Computed values

## La3Bi2Se3 (space group #139)
r2SCAN+rVV10 results
magnetic moment: 0.00 μB/atom

## TlNb8P4Se8 (space group P-6m2)
r2SCAN+rVV10 results
mean atomic volume: 22.3 A^3/atom

## Mg2Cu (space group #140)
r2SCAN results
theoretical density: 3.51 g/cm³
energy relative to competing phases: 8 meV per atom
E_coh: 2.53 eV atom⁻¹
DOS at the Fermi level: 0.33 per eV per atom

## Zr5ZnGe3 (space group P63/mcm)
LDA results
magnetic moment: 0.00 μB/atom

## Sr3Ga3Ge2TaO14(20-21) (space group #150)
r2SCAN results
surface energy γ: 1.23 J m⁻²

## Ni3Pt2Ga10(01-15) (space group #166), spin polarisation off
r2SCAN results
surface energy γ: 1.09 J m⁻²

## IrCu2Zn (space group #123)
r2SCAN results
formation energy per atom: -0.10 eV atom⁻¹

## Na2BaBi3TcO13(11-20) (space group #147)
HSE06, as a correction to r2SCAN+rVV10 results
HSE06-calculated ionization energy (IE): 8.51 eV
electron affinity (EA) from the HSE06 hybrid functional: 5.83 eV

## Ge4As2Te7 (space group #160)
rev-vdW-DF2 results
mean atomic volume: 27.7 A^3/atom

## RbAl3Sb2Te2 (space group #119)
HSE06 results
calculated VBM–CBM gap: 1.84 eV

## AlTiO3 (space group R32)
r2SCAN results
formation energy per atom: -3.16 eV atom⁻¹

## Na3Sc2V3O12 (space group #230)
r2SCAN+U results
calculated direct gap Eg^dir: 3.63 eV

## SrCa15YCu31O64 (space group #1)
r2SCAN+U results
energy relative to competing phases: 21 meV per atom

## Tl4WO5 (space group I4)
r2SCAN results
formation energy per atom: -1.44 eV atom⁻¹

## Lu2S3 (space group #70)
r2SCAN results
mean atomic volume: 24.0 A^3/atom

## Li5CuCo3Si3O12(010) (space group #7)
the study of adsorption in HSE06 (starting from r2SCAN's structures) results
E_ads of CO (HSE06): -1.11 eV
E_ads of H2O (HSE06): -0.67 eV
HSE06 adsorption energy difference (CO minus H2O): -0.44 eV